When Ga5Al4 (I4/mmm, no. 139) is calculated with r2SCAN meta-GGA, the DOS at EF is 0.38 per eV per atom.
We ran r2SCAN+rVV10 on Cu2GaAlTe4 (I-4, no. 82) and found that its average partial charge on copper by Bader partitioning is 0.21 e, its average partial charge on gallium by Bader partitioning is 0.69 e, its average partial charge on aluminum by Bader partitioning is 1.97 e and its average partial charge on tellurium by Bader partitioning is -0.77 e.
When CoNi15 (P4/mmm, no. 123) is calculated with r2SCAN + spin-orbit coupling, the Co orbital moment for magnetization along the c axis is 0.085 μ_B and the Co orbital moment for magnetization along the a axis is 0.077 μ_B.
We ran r2SCAN meta-GGA on TiS (titanium monosulfide) (P-6m2, no. 187) and found that its modulus of rigidity is 107 GPa, its E-modulus is 259 GPa, its ν is 0.21, its mass per unit volume is 4.47 g cm⁻³, its B is 148 GPa and its elastic anisotropy (universal index) is 0.45. In experiments on TiS (rhombohedral, high temperature form), the density is 4.5 g/cm³.
We ran r2SCAN meta-GGA on Al (aluminum) (R-3m, no. 166) and found that its aluminum 3p density of states at the Fermi energy per eV per aluminum atom is 0.24.
When Mg3Ir2In3 (P-62m, no. 189) is calculated with r2SCAN meta-GGA, the ε2^inter(3 eV) is 13 and the ε2^inter(5 eV) is 4.6.
We ran r2SCAN+U+rVV10 on RbYCo2Cl8 (C2/m) and found that its E_hull is 86 meV atom⁻¹ and its mass per unit volume is 2.80 g cm⁻³.
We ran r2SCAN meta-GGA on U5Mo10B24 (Pmmn) and found that its largest local spin moment inside an integration sphere is 1.61 μ_B and its energy change from the most favourable altermagnetic order to the most favourable competing order is -20 meV per magnetic atom.